- clean Ru(0001), Si atom (bonded to C and 3 Cl) of intact adsorbed Si(nPr)Cl3, adsorption density 0.99 nm⁻²: RPBE ΔSCF on r2SCAN+rVV10 geometries (remark: its lab check passed, but had no case like this; at best metastable, as a reacted form is lower) Si 2p3/2 XPS peak position on a Fermi-referenced binding-energy scale calibrated with one measured line 102.55 eV
- freestanding ZrO2 membrane with (001) faces and 4 cation layers, derived from the polar oIII polymorph (Pca2_1), polar along c, unpassivated, lateral cell optimized, areas and face polarities as cut: r2SCAN+rVV10 (remark: not checked against measurements; the film left that phase as it relaxed, and what it became depends on the search) average bond length in cation layer 1 from the positive polar surface 2.073 Å, average bond length in cation layer 2 from the positive polar surface 2.117 Å, average bond length in cation layer 3 from the positive polar surface 2.117 Å, average bond length in cation layer 4 from the positive polar surface 2.073 Å
- (2×1) Si(100) with Br on every dimer atom, one each, etch step (*Si)2(*SiBr)SiBr + H(g) → Si-H-Si, with the radical bridging the two atoms whose bond has parted (H• breaking the Si-Si back bond), 1.18 nm² slab cell: HSE06-D3(BJ)//r2SCAN+rVV10 with a ωB97M-V cluster correction (remark: r2SCAN+rVV10 missed its lab check on barriers; semilocal DFT tends to lower or remove radicals' barriers; the saddle covers only a later part of the step) barrier height measured from the initial state of the reaction path 0.16 eV, ΔETS (relative to the separated reactants) -0.33 eV
- CpH adsorbed on Si-terminated ZrSi2(021) (axes c < a < b): r2SCAN+rVV10//rev-vdW-DF2 (remark: the same calculation in rev-vdW-DF2 missed its lab check on binding energies) harmonic-oscillator adsorption free energy at 10 Pa, 200 °C -0.34 eV, harmonic-oscillator adsorption free energy at 10 Pa, 300 °C -0.06 eV, harmonic-oscillator adsorption free energy at 10 Pa, 400 °C 0.21 eV
- V_O in a-In-Ga-Zn-O (In:Ga:Zn = 1:1:2), realization no. 1 of the 162-atom cell, electron chemical potential at the CBM, atomic reference ½O2: r2SCAN (remark: a learned potential made the glass; not checked against measurements) formation energy of the most favorable site in the 0 charge state 2.32 eV
- amorphous In-Ga-Zn oxide (In:Ga:Zn = 4:2:3), In atom (neighbours O at 2.10, 2.21, 2.25 and 2.32 Å; H at 1.75 Å; nearest metal Ga at 3.06 Å; 1.75 Å from the defect) at interstitial H (charge -1; as H on metal; nearest metals In at 1.7 Å, In at 2.1 Å, Zn at 2.9 Å, Ga at 3.0 Å and In at 3.1 Å): LAK on r2SCAN geometries (remark: such values missed their lab check, which had only other elements; a learned potential made the glass; usually not the lowest form at this charge) C_Q(¹¹⁵In) -430 MHz, asymmetry ηQ of the quadrupole coupling tensor 0.34
- gas-phase reaction Co(acac)3 + HF → CoF(acac)2 + Hacac, acac: acetylacetonato: ωB97M(2)//PBE0-D3(BJ) (remark: not checked against measurements; the saddle lies below the separated products; the products need a change of spin; the barrier from the reactants' complex may be much higher) one-step barrier height in enthalpy at 298 K with respect to the free reactants 117.6 kJ mol⁻¹
- orthorhombic TiSi2 (titanium disilicide) (Fddd, no. 70), Al dissolved, rich limits from the elemental reference phases or the onset of spontaneous vacancy formation, neglecting secondary compound phases: r2SCAN (remark: this method missed its lab check) Ti-rich equilibrium activation enthalpy of diffusion via V_Si, with its most stable site as the zero of energy 2.39 eV, equilibrium activation energy Q for diffusion via Si vacancies in the Si-rich limit, measured from its lowest-energy site 3.18 eV